With PBEsol, we obtain for Au4TiCu in Amm2 (1 + 1 superlattice) a density of electronic states g(E) within roughly 0.4 eV on either side of the Fermi level of 0.719 states/eV per atom, a spin polarisation near the Fermi level of 15.16 % and a maximum atom-resolved spin moment of 0.415 μ_B.
With LDA, we obtain for HfTiPd$_6$ in P4/mmm (1/1 superlattice) a density of electronic states g(E) within roughly 0.4 eV on either side of the Fermi level of 0.738 states/eV per atom.
Calculations on YInN in P3m1 (2/2 superlattice) with PBEsol yield a density of electronic states g(E) within roughly 0.4 eV on either side of the Fermi level of 0.403 states/eV per atom.
With HSE06, we obtain for Pd3Pt3Cu4 in P2/c (2 + 2 superlattice) a density of electronic states g(E) within roughly 0.4 eV on either side of the Fermi level of 0.562 states/eV per atom.
With r2SCAN, we obtain for Mo6AlPt in P-4m2 (2 + 2 superlattice) a density of electronic states g(E) within roughly 0.4 eV on either side of the Fermi level of 0.743 states/eV per atom.
Calculations on PdAu$_2$Se in Cmcm with HSE06 yield a density of electronic states g(E) within roughly 0.4 eV on either side of the Fermi level of 0.247 states/eV per atom.
Calculations on CuAl2-type Mo$_2$B with PBEsol yield a density of electronic states g(E) within roughly 0.4 eV on either side of the Fermi level of 0.645 states/eV per atom.
Calculations on Mn2Ir5Rh5 in Pmmm (1 + 1 superlattice) with PBEsol yield a density of electronic states g(E) within roughly 0.4 eV on either side of the Fermi level of 1.033 states/eV per atom, a spin polarisation near the Fermi level of 22.45 % and a maximum atom-resolved spin moment of 2.536 μ_B.
Calculations on BaLaLuO$_2$ in P4/mmm (1/1 superlattice) with PBEsol yield a density of electronic states g(E) within roughly 0.4 eV on either side of the Fermi level of 0.768 states/eV per atom.
Calculations on NbIrCo$_2$ in Ama2 with BEEF-vdW yield a density of electronic states g(E) within roughly 0.4 eV on either side of the Fermi level of 0.968 states/eV per atom, a spin polarisation near the Fermi level of -7.51 % and a maximum atom-resolved spin moment of 0.632 μ_B.
Calculations on HfNbSi in Ima2 with r2SCAN yield a density of electronic states g(E) within roughly 0.4 eV on either side of the Fermi level of 0.525 states/eV per atom.
With PBEsol, we obtain for Y$_2$CdAg in Fm-3m a density of electronic states g(E) within roughly 0.4 eV on either side of the Fermi level of 0.991 states/eV per atom.
Calculations on ZrNbC in P-3m1 (2 + 2 superlattice) with PBEsol+SOC yield a density of electronic states g(E) within roughly 0.4 eV on either side of the Fermi level of 0.779 states/eV per atom.
With HSE06, we obtain for HfTaS2Se2 in Cm a density of electronic states g(E) within roughly 0.4 eV on either side of the Fermi level of 0.300 states/eV per atom.
Calculations on MgPtAl in P6$_3$/mmc with BEEF-vdW yield a density of electronic states g(E) within roughly 0.4 eV on either side of the Fermi level of 0.311 states/eV per atom.
Calculations on ZrTiCo$_4$ in F-43m with HSE06 yield a density of electronic states g(E) within roughly 0.4 eV on either side of the Fermi level of 0.877 states/eV per atom.
Calculations on A15 Nb$_3$In with PBEsol yield a density of electronic states g(E) within roughly 0.4 eV on either side of the Fermi level of 1.327 states/eV per atom.
With LAK, we obtain for Cr2Co2SiGe in P-3m1 (4 + 4 superlattice) a density of electronic states g(E) within roughly 0.4 eV on either side of the Fermi level of 0.524 states/eV per atom, a spin polarisation near the Fermi level of 11.99 % and a maximum atom-resolved spin moment of 2.769 μ_B.
With HSE06, we obtain for Nb$_3$Co in Pm-3n a density of electronic states g(E) within roughly 0.4 eV on either side of the Fermi level of 0.604 states/eV per atom.
Calculations on NbIr$_3$ in P6$_3$/mmc with rSCAN yield a density of electronic states g(E) within roughly 0.4 eV on either side of the Fermi level of 0.397 states/eV per atom.
Calculations on NiPdAl in P4/nbm (2/2 superlattice) with HSE06 yield a density of electronic states g(E) within roughly 0.4 eV on either side of the Fermi level of 0.328 states/eV per atom.
With PBEsol, we obtain for HfFe$_2$Al in Fm-3m a density of electronic states g(E) within roughly 0.4 eV on either side of the Fermi level of 1.027 states/eV per atom, a spin polarisation near the Fermi level of -46.31 % and a maximum atom-resolved spin moment of 0.492 μ_B.
With OFR2, we obtain for CuGeAsTe in R3m a density of electronic states g(E) within roughly 0.4 eV on either side of the Fermi level of 0.297 states/eV per atom.
With r2SCAN, we obtain for MnCo2Al4 in P4/mmm (remark: not the ground state; doubtful) a density of electronic states g(E) within roughly 0.4 eV on either side of the Fermi level of 0.442 states/eV per atom, a spin polarisation near the Fermi level of -8.47 % and a maximum atom-resolved spin moment of 2.717 μ_B.
With AM05, we obtain for Sc$_3$BiSbTe in P2/m (1/1 superlattice) a density of electronic states g(E) within roughly 0.4 eV on either side of the Fermi level of 0.457 states/eV per atom.
Calculations on Zr$_8$TeSe$_2$S in Cm (1/1 superlattice) with HSE06 yield a density of electronic states g(E) within roughly 0.4 eV on either side of the Fermi level of 0.398 states/eV per atom.
With HSE06, we obtain for YNi2Si2 in P4/nmm a density of electronic states g(E) within roughly 0.4 eV on either side of the Fermi level of 0.373 states/eV per atom.
Calculations on YSiGe in P6/mmm (3/3 superlattice) with HSE12s (remark: doubtful) yield a density of electronic states g(E) within roughly 0.4 eV on either side of the Fermi level of 0.466 states/eV per atom.
Calculations on Sr2Pt6BC in P4mm (2 + 2 superlattice) with r2SCAN yield a density of electronic states g(E) within roughly 0.4 eV on either side of the Fermi level of 0.257 states/eV per atom.
With r2SCAN, we obtain for ω-Ta in P6/mmm a density of electronic states g(E) within roughly 0.4 eV on either side of the Fermi level of 0.950 states/eV per atom.
With PBEsol, we obtain for HfZrGe$_2$ in P2$_1$/m (4/4 superlattice) a density of electronic states g(E) within roughly 0.4 eV on either side of the Fermi level of 0.290 states/eV per atom.
Calculations on Co2Ni2In2BiSb in Pm (1 + 1 superlattice) with vdW-DF-C09 yield a density of electronic states g(E) within roughly 0.4 eV on either side of the Fermi level of 0.846 states/eV per atom.